DFT results

ordered Hg0.75Zn0.25Te (#38), at a pressure of 4 GPa
functional: DFT-HSE06
calculated minimum direct energy gap: 0.603 eV

HgGeS (#156), (0001)-plane biaxial strain: +2.4%
functional: DFT-HSE06
calculated minimum direct energy gap: 1.823 eV

GaSnIO6 (#149)
functional: DFT-r2SCAN
calculated minimum direct energy gap: 1.572 eV

germanium dichloride (GeCl2) (#19)
functional: HISS
calculated minimum direct energy gap: 3.775 eV